DFT results

Calculations on SrAl2Ge2 (space group P-3m1) with PW91 yield a DOS near EF (about ±0.2 eV) of 0.112 states/eV per atom.